When SrO (Fm-3m) at ambient pressure is measured, the band gap is 5.7 eV. When rock-salt strontia (at 6 GPa) is calculated with GGA-PBEsol, the calculated E$_{gap}$ is 3.21 eV.

We ran PW91 on B20 CoSi (space group P213) (-2% biaxial strain in the (001) plane) and found that its volume per atom is 10.7 Å^3/atom.

When cubic BaTiO3 (space group Pm-3m) (-1.6% uniaxial strain along [110]) is calculated with rigid-ion Morse (force field), the strain-induced change in total energy is 2.472 meV per atom and the uniaxial stress (tension positive) is -3.907 GPa.

We ran rigid-ion Morse (force field) on tetragonal Ca$_{2}$TiSnO$_{6}$ (space group P4/mmm) (at 3 GPa) and found that its volume per atom is 12.0 Å^3/atom.